{"compound": "gas-phase reaction VCl4 → VCl3 + Cl", "method": "PBE0-D3(BJ)", "reaction enthalpy for bond cleavage at 298 K [kJ mol⁻¹]": 293.9, "molar reaction entropy Δ_rS_m at 298 K and 1 bar [J/(mol K)]": 143}
{"compound": "gas-phase reaction VO(NH2)3 → VO(NH2)2 + NH2", "method": "CCSD(T)//PBE0-D3(BJ)", "remark": "not checked against measurements", "reaction enthalpy for bond cleavage at 298 K [kJ mol⁻¹]": 311.7}
{"compound": "the gas-phase reaction HfCl3(NC4H8) → HfCl3 + NC4H8", "system": "NC4H8: pyrrolidino", "method": "PBE0-D3(BJ)", "remark": "not checked against measurements", "reaction enthalpy for bond cleavage at 298 K [kJ mol⁻¹]": 383.1, "molar reaction entropy Δ_rS_m at 298 K and 1 bar [J/(mol K)]": 169}
{"compound": "the gas-phase reaction TaCl(NH2)4 → TaCl(NH2)3 + NH2", "method": "ωB97M(2)//PBE0-D3(BJ)", "remark": "not checked against measurements", "reaction enthalpy for bond cleavage at 298 K [kJ mol⁻¹]": 371.2}
{"compound": "gas-phase reaction SiF3(iPr-amd) → SiF3 + iPr-amd", "system": "iPr-amd: N,N'-diisopropylacetamidinato", "method": "PBE0-D3(BJ)", "remark": "not checked against measurements", "reaction enthalpy for bond cleavage at 298 K [kJ mol⁻¹]": 449.3, "molar reaction entropy Δ_rS_m at 298 K and 1 bar [J/(mol K)]": 203}
{"compound": "gas-phase reaction B(OH)2 → B(OH) + OH", "method": "ωB97M-V//PBE0-D3(BJ)", "remark": "not checked against measurements", "reaction enthalpy for bond cleavage at 298 K [kJ mol⁻¹]": 399.6, "free energy change ΔG for the reaction at 298 K, 1 bar [kJ mol⁻¹]": 355, "free energy change ΔG for the reaction at 500 K, 1 bar [kJ mol⁻¹]": 324, "free energy change ΔG for the reaction at 700 K, 1 bar [kJ mol⁻¹]": 294}
{"compound": "gas-phase reaction LaH3 → LaH2 + H", "method": "ωB97M(2)//PBE0-D3(BJ)", "remark": "not checked against measurements", "reaction enthalpy for bond cleavage at 298 K [kJ mol⁻¹]": 285.6}
{"compound": "gas-phase reaction InMe2(iBu) → InMe2 + iBu", "method": "r2SCAN-D4//PBE0-D3(BJ)", "remark": "not checked against measurements", "reaction enthalpy for bond cleavage at 298 K [kJ mol⁻¹]": 224.0}
{"compound": "gas-phase reaction Pt(CO)3(py) → Pt(CO)2(py) + CO", "system": "py: pyridine", "method": "ωB97M-V//PBE0-D3(BJ)", "remark": "not checked against measurements", "reaction enthalpy for bond cleavage at 298 K [kJ mol⁻¹]": 55.7, "free energy change ΔG for the reaction at 298 K, 1 bar [kJ mol⁻¹]": 13, "free energy change ΔG for the reaction at 500 K, 1 bar [kJ mol⁻¹]": -18, "free energy change ΔG for the reaction at 700 K, 1 bar [kJ mol⁻¹]": -49}
{"compound": "gas-phase reaction SeMeBr → SeMe + Br", "method": "r2SCAN-D4//PBE0-D3(BJ)", "reaction enthalpy for bond cleavage at 298 K [kJ mol⁻¹]": 217.1}
{"compound": "gas-phase reaction Fe(iPr-fmd)2 → Fe(iPr-fmd) + iPr-fmd", "system": "iPr-fmd: N,N'-diisopropylformamidinato", "method": "ωB97M-V//PBE0-D3(BJ)", "remark": "not checked against measurements; spin-contaminated; a ground state's spin is unsure", "reaction enthalpy for bond cleavage at 298 K [kJ mol⁻¹]": 422.9, "free energy change ΔG for the reaction at 298 K, 1 bar [kJ mol⁻¹]": 363, "free energy change ΔG for the reaction at 500 K, 1 bar [kJ mol⁻¹]": 319, "free energy change ΔG for the reaction at 700 K, 1 bar [kJ mol⁻¹]": 275}
{"compound": "gas-phase reaction BiH2(tBu) → BiH2 + tBu", "method": "ωB97M-V//PBE0-D3(BJ)", "remark": "not checked against measurements", "reaction enthalpy for bond cleavage at 298 K [kJ mol⁻¹]": 169.7, "free energy change ΔG for the reaction at 298 K, 1 bar [kJ mol⁻¹]": 116, "free energy change ΔG for the reaction at 500 K, 1 bar [kJ mol⁻¹]": 80, "free energy change ΔG for the reaction at 700 K, 1 bar [kJ mol⁻¹]": 46}
{"compound": "gas-phase reaction AlMe2(CH2SiMe3) → AlMe2 + CH2SiMe3", "method": "r2SCAN-D4//PBE0-D3(BJ)", "remark": "not checked against measurements", "reaction enthalpy for bond cleavage at 298 K [kJ mol⁻¹]": 327.9}
{"compound": "the gas-phase reaction SnH3Me → SnH2Me + H", "method": "ωB97M(2)//PBE0-D3(BJ)", "reaction enthalpy for bond cleavage at 298 K [kJ mol⁻¹]": 320.8}
{"compound": "gas-phase reaction BCl2(OiPr) → BCl2 + OiPr", "method": "PBE0-D3(BJ)", "remark": "not checked against measurements", "reaction enthalpy for bond cleavage at 298 K [kJ mol⁻¹]": 552.1, "molar reaction entropy Δ_rS_m at 298 K and 1 bar [J/(mol K)]": 183}
{"compound": "the gas-phase reaction TaCl2 → TaCl + Cl", "method": "r2SCAN-D4//PBE0-D3(BJ)", "remark": "a ground state's spin is unsure; spin-orbit coupling is treated only roughly", "reaction enthalpy for bond cleavage at 298 K [kJ mol⁻¹]": 535.5}
{"compound": "gas-phase reaction Si(NMe2)3(OMe) → Si(NMe2)2(OMe) + NMe2", "method": "ωB97M(2)//PBE0-D3(BJ)", "remark": "not checked against measurements", "reaction enthalpy for bond cleavage at 298 K [kJ mol⁻¹]": 425.7}
{"compound": "gas-phase reaction SeHI → SeH + I", "method": "r2SCAN-D4//PBE0-D3(BJ)", "remark": "spin-orbit coupling is treated only roughly", "reaction enthalpy for bond cleavage at 298 K [kJ mol⁻¹]": 168.8}
{"compound": "gas-phase reaction SnMe3(iPr-amd) → SnMe3 + iPr-amd", "system": "iPr-amd: N,N'-diisopropylacetamidinato", "method": "ωB97M-V//PBE0-D3(BJ)", "remark": "not checked against measurements", "reaction enthalpy for bond cleavage at 298 K [kJ mol⁻¹]": 306.3, "free energy change ΔG for the reaction at 298 K, 1 bar [kJ mol⁻¹]": 244, "free energy change ΔG for the reaction at 500 K, 1 bar [kJ mol⁻¹]": 200, "free energy change ΔG for the reaction at 700 K, 1 bar [kJ mol⁻¹]": 158}
{"compound": "gas-phase reaction WF5Cl → WF4Cl + F", "method": "CCSD(T)//PBE0-D3(BJ)", "reaction enthalpy for bond cleavage at 298 K [kJ mol⁻¹]": 449.8}
{"compound": "the gas-phase reaction InCl2 → InCl + Cl", "method": "PBE0-D3(BJ)", "remark": "not checked against measurements", "reaction enthalpy for bond cleavage at 298 K [kJ mol⁻¹]": 191.1, "molar reaction entropy Δ_rS_m at 298 K and 1 bar [J/(mol K)]": 102}
{"compound": "gas-phase reaction ZrCl3(Me-amd) → ZrCl2(Me-amd) + Cl", "system": "Me-amd: N,N'-dimethylacetamidinato", "method": "PBE0-D3(BJ)", "remark": "not checked against measurements", "reaction enthalpy for bond cleavage at 298 K [kJ mol⁻¹]": 455.8, "molar reaction entropy Δ_rS_m at 298 K and 1 bar [J/(mol K)]": 122}
{"compound": "gas-phase reaction BMe3(NH3) → BMe3 + NH3", "method": "r2SCAN-D4//PBE0-D3(BJ)", "remark": "this method missed its lab check", "reaction enthalpy for bond cleavage at 298 K [kJ mol⁻¹]": 56.7}
{"compound": "gas-phase reaction SbCl2 → SbCl + Cl", "method": "PBE0-D3(BJ)", "reaction enthalpy for bond cleavage at 298 K [kJ mol⁻¹]": 318.6, "molar reaction entropy Δ_rS_m at 298 K and 1 bar [J/(mol K)]": 106}